First-principles data

Formula; Symmetry; Case; Theory; Remark; Surface energy [J/m2]
YbCdSn(10-10) slab; P-62m; t_film = 19.4 Å; PBEsol; -; 0.97
ScAsSe; Pnma; (001) surface, 13.6 Å film; HISS; doubtful: it includes the strain energy of another functional's geometry; 0.66
Ir3Rh(100) slab; I4/mmm; t_film = 3.8 Å; BLYP; doubtful: it includes the strain energy of another functional's geometry; 2.27
HfTaC2(101) slab; P4/nmm; t_film = 9.0 Å; SevenNet-l3i5 (machine-learned potential); -; 3.38